Simulation summary

K5AuBi2 (space group R-3m, #166), neutral gold on the bismuth site, pure-element reservoirs, 32-atom supercell by PET-OMat-S (machine-learned potential) -> ΔEf 1.26 eV
Li2MgCdBi2 (space group P-4m2), neutral Li interstitial, 24-atom cell, from the pure elements by r²SCAN (remark: doubtful) -> ΔEf 0.18 eV
PdCu5Zn6 (space group Cmmm, #65), neutral zinc monovacancy (next to 6 Cu, 2 Pd and 4 Zn), pure-element reservoirs, 36-atom supercell by r2SCAN+D3(BJ) -> ΔEf 1.41 eV
SrCaNI (space group P-6m2, #187), neutral nitrogen monovacancy, pure-element reservoirs, 32-atom supercell by r²SCAN -> ΔEf 3.47 eV